First-principles data

Q: What does DFT-r2SCAN give for Rb substituting for K in rhombohedral KNbO3 in R3m (1 in 7)?
A: The cell length a is 5.693 angstrom, the c is 7.004 angstrom, the average distance from the dopant site to its 12 nearest neighbors is 2.870 angstrom and the per-atom volume change ΔV/V0 is 0.737 %.

Task: estimate the DFT-r2SCAN result for La3Mn2N5 in Immm (remark: not the ground state).
Answer: magnetic moment 0.60 μB per atom

Q: What does DFT-r2SCAN give for ZrTiTa3Si4 in P21?
A: The D(E) averaged from about 0.4 eV below to about 0.4 eV above EF is 0.367 states/eV per atom and the E_mix (ref. Ti2Ta3Si4 and Zr2Ta3Si4, both P21/c) is 5.139 meV/atom.

Q: What does DFT-HSE06 give for a (100) slab of Cd2Hg2ZnS5 in I-4m2 (4.0 Å thick)?
A: The γ_surf is 0.25 J m-2.